With LAK with a full core hole on r2SCAN geometries, we obtain for an O atom (neighbours Ga at 1.85 Å (which has 5 O), Ga at 2.05 Å (5 O), In at 2.18 Å (6 O), In at 2.29 Å (7 O)) in a-In-Ga-O (cation ratio In:Ga = 2:1) (defect-free, quenched sample 4, 1 eV broadening, energy scale calibrated to ZnO's measured peak) (remark: such values missed their lab check; a learned potential made the glass) a photon energy at which the O K-edge absorption cross section first reaches 0.25 Mb of 532.23 eV, an intensity-weighted mean energy of the O K-edge absorption (528–548 eV) of 538.49 eV, an O K-edge XAS peak position (1st of 2 peaks) of 533.9 eV and an absorption peak position E_peak at the O K edge (peak 2 of 2) of 538.1 eV.
Calculations on an O atom (neighbours Ga at 1.86 Å (which has 4 O), Ga at 1.87 Å (4 O), Zn at 2.32 Å (5 O), In at 2.42 Å (4 O); 3.23 Å from the defect) at an O vacancy (charge 0; the missing O was bonded to 1 In and 1 Ga; nearest metals Ga at 1.6 Å, In at 1.7 Å, Ga at 2.8 Å, Zn at 3.0 Å and Ga at 3.7 Å) in amorphous In-Ga-Zn-O (In:Ga:Zn = 1:4:1) (1 eV broadening, energy scale calibrated to ZnO's measured peak) with r2SCAN with a full core hole (remark: such values missed their lab check; a learned potential made the glass) yield a photon energy at which the O K-edge absorption cross section first reaches 0.25 Mb of 532.37 eV, an intensity-weighted mean energy of the O K-edge absorption (528–548 eV) of 538.32 eV, an O K-edge XAS peak position (1st of 2 peaks) of 534.8 eV and an absorption peak position E_peak at the O K edge (peak 2 of 2) of 536.6 eV.
With r2SCAN with a full core hole, we obtain for the mean spectrum of 8 random O atoms in a-Ga-Zn-O (cation ratio Ga:Zn = 1:1) (defect-free, quenched sample 6, 1 eV broadening, energy scale calibrated to ZnO's measured peak) (remark: such values missed their lab check; a learned potential made the glass) a photon energy at which the O K-edge absorption cross section first reaches 0.25 Mb of 532.47 eV, an intensity-weighted mean energy of the O K-edge absorption (528–548 eV) of 538.66 eV and an oxygen K-shell absorption peak energy E_p (only peak) of 535.1 eV.
With r2SCAN with a full core hole, we obtain for an O atom (neighbours Ga at 1.87 Å (which has 4 O), In at 2.20 Å (6 O), Zn at 2.22 Å (5 O), In at 2.24 Å (6 O)) in amorphous In-Ga-Zn oxide (In:Ga:Zn = 2:3:1) (defect-free, quenched sample 7, 1 eV broadening, energy scale calibrated to ZnO's measured peak) (remark: such values missed their lab check; a learned potential made the glass) a photon energy at which the O K-edge absorption cross section first reaches 0.25 Mb of 532.02 eV, an intensity-weighted mean energy of the O K-edge absorption (528–548 eV) of 538.28 eV, an O K-edge XAS peak position (1st of 5 peaks) of 533.3 eV, an absorption peak position E_peak at the O K edge (peak 2 of 5) of 535.1 eV, an E_peak (O K-edge absorption, peak 3 of 5) of 537.1 eV and an O K-edge XAS peak position (4th of 5 peaks) of 539.6 eV.
With r2SCAN with a full core hole, we obtain for an O atom (neighbours Ga at 1.87 Å (which has 5 O), Zn at 1.89 Å (4 O), Zn at 1.91 Å (4 O)) in a-Ga-Zn-O (cation ratio Ga:Zn = 2:1) (defect-free, quenched sample 5, 1 eV broadening, energy scale calibrated to ZnO's measured peak) (remark: such values missed their lab check; a learned potential made the glass) a photon energy at which the O K-edge absorption cross section first reaches 0.25 Mb of 532.18 eV, an intensity-weighted mean energy of the O K-edge absorption (528–548 eV) of 538.81 eV, an O K-edge XAS peak position (1st of 5 peaks) of 534.1 eV, an absorption peak position E_peak at the O K edge (peak 2 of 5) of 537.3 eV, an E_peak (O K-edge absorption, peak 3 of 5) of 542.7 eV and an O K-edge XAS peak position (4th of 5 peaks) of 545.0 eV.
Calculations on an O atom (neighbours Ga at 1.81 Å (which has 4 O), In at 2.07 Å (5 O), In at 2.13 Å (6 O); 3.73 Å from the defect) at an O vacancy (charge 0; the missing O was bonded to 2 In, 1 Ga and 1 Zn; nearest metals Ga at 1.5 Å, In at 2.1 Å, In at 2.6 Å, Zn at 2.9 Å and Zn at 3.0 Å) in amorphous In-Ga-Zn-O (In:Ga:Zn = 3:2:1) (1 eV broadening, energy scale calibrated to ZnO's measured peak) with r2SCAN with half a core hole (remark: such values missed their lab check; a learned potential made the glass) yield a photon energy at which the O K-edge absorption cross section first reaches 0.25 Mb of 531.53 eV, an intensity-weighted mean energy of the O K-edge absorption (528–548 eV) of 539.14 eV, an O K-edge XAS peak position (1st of 4 peaks) of 534.8 eV, an absorption peak position E_peak at the O K edge (peak 2 of 4) of 536.6 eV, an E_peak (O K-edge absorption, peak 3 of 4) of 538.2 eV and an O K-edge XAS peak position (4th of 4 peaks) of 541.4 eV.
With LAK with a full core hole on r2SCAN geometries, we obtain for an O atom (of a hydroxyl; neighbours Zn at 1.91 Å (which has 3 O), Zn at 1.95 Å (4 O); H at 0.968 Å; 0.97 Å from the defect) at interstitial H (charge +1; as a hydroxyl; nearest metals Zn at 2.5 Å, Zn at 2.6 Å, Ga at 3.3 Å, Zn at 3.4 Å and In at 3.4 Å) in amorphous InGaZnO4 of low density (5.24 g/cm³) (1 eV broadening, energy scale calibrated to ZnO's measured peak) (remark: such values missed their lab check; a learned potential made the glass; includes a lasting rearrangement of the glass) a photon energy at which the O K-edge absorption cross section first reaches 0.25 Mb of 533.08 eV, an intensity-weighted mean energy of the O K-edge absorption (528–548 eV) of 539.13 eV, an O K-edge XAS peak position (1st of 2 peaks) of 536.2 eV and an absorption peak position E_peak at the O K edge (peak 2 of 2) of 540.8 eV.
Calculations on an O atom (neighbours Ga at 1.91 Å (which has 3 O), Zn at 2.00 Å (4 O), Zn at 2.00 Å (4 O), Zn at 2.17 Å (4 O); 2.48 Å from the defect) at an O vacancy (charge 0; the missing O was bonded to 1 Ga and 3 Zn; nearest metals Ga at 1.4 Å, Zn at 1.7 Å, Zn at 2.0 Å, Zn at 2.3 Å and Zn at 3.4 Å) in a-Ga-Zn-O (cation ratio Ga:Zn = 1:5) (1 eV broadening, energy scale calibrated to ZnO's measured peak) with r2SCAN with a full core hole (remark: such values missed their lab check; a learned potential made the glass) yield a photon energy at which the O K-edge absorption cross section first reaches 0.25 Mb of 532.21 eV, an intensity-weighted mean energy of the O K-edge absorption (528–548 eV) of 538.50 eV, an O K-edge XAS peak position (1st of 2 peaks) of 535.3 eV and an absorption peak position E_peak at the O K edge (peak 2 of 2) of 539.4 eV.
With LAK with a full core hole on r2SCAN geometries, we obtain for an O atom (neighbours In at 2.03 Å (which has 5 O), In at 2.09 Å (6 O), In at 2.12 Å (5 O)) in a-In-Ga-O (cation ratio In:Ga = 1:1) (defect-free, quenched sample 5, 1 eV broadening, energy scale calibrated to ZnO's measured peak) (remark: such values missed their lab check; a learned potential made the glass) a photon energy at which the O K-edge absorption cross section first reaches 0.25 Mb of 531.31 eV, an intensity-weighted mean energy of the O K-edge absorption (528–548 eV) of 538.46 eV, an O K-edge XAS peak position (1st of 5 peaks) of 532.8 eV, an absorption peak position E_peak at the O K edge (peak 2 of 5) of 535.6 eV, an E_peak (O K-edge absorption, peak 3 of 5) of 537.1 eV and an O K-edge XAS peak position (4th of 5 peaks) of 540.9 eV.
Calculations on an O atom (neighbours Zn at 1.93 Å (which has 4 O), Zn at 1.93 Å (4 O), Zn at 1.94 Å (4 O), In at 2.22 Å (6 O)) in a-In-Zn-O (cation ratio In:Zn = 1:2) (defect-free, quenched sample 3, 1 eV broadening, energy scale calibrated to ZnO's measured peak) with r2SCAN with half a core hole (remark: such values missed their lab check; a learned potential made the glass) yield a photon energy at which the O K-edge absorption cross section first reaches 0.25 Mb of 531.91 eV, an intensity-weighted mean energy of the O K-edge absorption (528–548 eV) of 539.12 eV, an O K-edge XAS peak position (1st of 3 peaks) of 535.6 eV, an absorption peak position E_peak at the O K edge (peak 2 of 3) of 539.2 eV and an E_peak (O K-edge absorption, peak 3 of 3) of 543.5 eV.
With LAK with a full core hole on r2SCAN geometries, we obtain for an O atom (neighbours Zn at 1.93 Å (which has 5 O), In at 2.10 Å (5 O), In at 2.14 Å (6 O)) in a-In-Zn-O (cation ratio In:Zn = 5:1) (defect-free, quenched sample 3, 1 eV broadening, energy scale calibrated to ZnO's measured peak) (remark: such values missed their lab check; a learned potential made the glass) a photon energy at which the O K-edge absorption cross section first reaches 0.25 Mb of 531.07 eV, an intensity-weighted mean energy of the O K-edge absorption (528–548 eV) of 538.58 eV, an O K-edge XAS peak position (1st of 2 peaks) of 535.6 eV and an absorption peak position E_peak at the O K edge (peak 2 of 2) of 546.1 eV.
Calculations on an O atom (neighbours Zn at 2.02 Å (which has 4 O), In at 2.16 Å (5 O), In at 2.16 Å (6 O), In at 2.39 Å (7 O)) in amorphous In-Ga-Zn oxide (In:Ga:Zn = 4:1:1) (defect-free, quenched sample 6, 1 eV broadening, energy scale calibrated to ZnO's measured peak) with r2SCAN with half a core hole (remark: such values missed their lab check; a learned potential made the glass) yield a photon energy at which the O K-edge absorption cross section first reaches 0.25 Mb of 531.43 eV, an intensity-weighted mean energy of the O K-edge absorption (528–548 eV) of 538.20 eV, an O K-edge XAS peak position (1st of 2 peaks) of 533.7 eV and an absorption peak position E_peak at the O K edge (peak 2 of 2) of 537.3 eV.
Calculations on an O atom (neighbours In at 2.00 Å (which has 6 O), In at 2.10 Å (6 O), In at 2.10 Å (5 O); 3.4 Å from the defect) at an O vacancy (charge 0; the missing O was bonded to 2 In and 2 Zn; nearest metals Zn at 1.6 Å, In at 1.7 Å, In at 2.4 Å, Zn at 2.4 Å and Zn at 3.7 Å) in amorphous In-Ga-Zn oxide (In:Ga:Zn = 2:1:3) (1 eV broadening, energy scale calibrated to ZnO's measured peak) with r2SCAN with a full core hole (remark: such values missed their lab check; a learned potential made the glass) yield a photon energy at which the O K-edge absorption cross section first reaches 0.25 Mb of 531.32 eV, an intensity-weighted mean energy of the O K-edge absorption (528–548 eV) of 538.34 eV, an O K-edge XAS peak position (1st of 2 peaks) of 532.8 eV and an absorption peak position E_peak at the O K edge (peak 2 of 2) of 539.6 eV.
With r2SCAN with half a core hole, we obtain for an O atom (neighbours Ga at 1.83 Å (which has 4 O), Ga at 1.89 Å (5 O), Ga at 1.93 Å (3 O); 3.0 Å from the defect) at an O vacancy (charge 0; the missing O was bonded to 3 Ga; nearest metals Ga at 1.5 Å, Ga at 1.6 Å, Ga at 2.3 Å, Ga at 3.4 Å and Ga at 3.4 Å) in a-Ga-Zn-O (cation ratio Ga:Zn = 5:1) (1 eV broadening, energy scale calibrated to ZnO's measured peak) (remark: such values missed their lab check; a learned potential made the glass) a photon energy at which the O K-edge absorption cross section first reaches 0.25 Mb of 533.04 eV, an intensity-weighted mean energy of the O K-edge absorption (528–548 eV) of 539.42 eV, an O K-edge XAS peak position (1st of 4 peaks) of 535.6 eV, an absorption peak position E_peak at the O K edge (peak 2 of 4) of 537.8 eV, an E_peak (O K-edge absorption, peak 3 of 4) of 540.6 eV and an O K-edge XAS peak position (4th of 4 peaks) of 546.5 eV.